Computed values

At the r2SCAN meta-GGA level, As3 Y2 Zr1 (I4/mmm, #139) shows a mean atomic volume of 23.0 Å^3/atom.
According to r2SCAN meta-GGA, C2 Ti3 Zn1 (P6_3/mmc, #194) has a mean atomic volume of 12.5 Å^3/atom.
According to r2SCAN meta-GGA, Cs1 K1 Se1 (P4/nmm, #129) has a mean atomic volume of 40.1 Å^3/atom.
At the GGA-PBEsol level, stannite Cu2CdGeSe4 (I-42m) (-0.8% uniaxial strain along [100]) shows a mean atomic volume of 22.6 Å^3/atom.